Formula & Space group & System & Method & Remark & Isotropic hyperfine parameter a for ¹⁸³W [MHz] \\
\hline
Hf1 O4 Zr1 & Pc & tungsten-aluminum pair (W_Hf–Al_Zr), polar orthorhombic phase, Hf and Zr in alternate (001) planes, charge 0, spin 1/2, about C1 symmetry, nucleus: W with 7 O at 1.91 to 2.25 Å, part of the defect and with the most spin & HSE06 & transition-metal guests' couplings missed their lab check; much of the isotropic part may be the PAW potential's error; the PAW potential made test molecules' isotropic parts too large; the orbital term is left out, and may be large; the isotropic part lacks core polarization; in a test radical the isotropic part was over 25% off the all-electron value & -181 \\
monoclinic HfO₂ & - & tungsten-tin pair (W_Hf–Sn_Hf), charge 0, spin 1, about C1 symmetry, nucleus: W with 7 O at 2.02 to 2.19 Å, part of the defect and with the most spin & PBEsol on HSE06 geometries & transition-metal guests' couplings missed their lab check; much of the isotropic part may be the PAW potential's error; the PAW potential made test molecules' isotropic parts too large; the orbital term is left out, and may be large; the isotropic part lacks core polarization & -107 \\